Calculated properties

InAlO<sub>3</sub> (100) surface [C2/m, monoclinic], 12.8 Å film by SevenNet-0 (machine-learned potential) -> surface energy per unit area 0.4 J/m^2